Nb2AuB2 (Cmmm) by rev-vdW-DF2 (remark: doubtful: it includes the strain energy of another functional's geometry) => enthalpy of formation -0.56 eV atom⁻¹